1. 2H-MoS2 (P63/mmc), F on S's site next to Se on S's site, 2H polytype, at the measured lattice, charge +1: r²SCAN (remark: such values missed their lab check, which had only other elements) initial-state Mo 3d binding-energy shift from the perfect crystal (one atom 1.7 Å from the defect's centre) 0.69 eV, initial-state S 2p binding-energy shift from the perfect crystal (mean over 2 atoms 2.7 Å from the defect's centre) 0.43 eV, initial-state Mo 3d binding-energy shift from the perfect crystal (one atom 2.8 Å from the defect's centre, the lower in value of 2 sorts there) 0.35 eV, initial-state Mo 3d binding-energy shift from the perfect crystal (one atom 2.8 Å from the defect's centre, the higher in value of 2 sorts there) 0.72 eV, initial-state S 2p binding-energy shift from the perfect crystal (one atom 3.4 Å from the defect's centre, the lower in value of 2 sorts there) 0.43 eV, initial-state S 2p binding-energy shift from the perfect crystal (one atom 3.4 Å from the defect's centre, the higher in value of 2 sorts there) 0.49 eV